When Rh8Ag (space group I4/mmm, #139) is calculated with optPBE-vdW, the cell volume per atom is 15 Å³ per atom.
When Y3MnAl3SiGe (space group P-6, #174) (FM state) is calculated with mBEEF (remark: doubtful: it includes the strain energy of another functional's geometry), the formation energy from the elements is -0.7 eV/atom.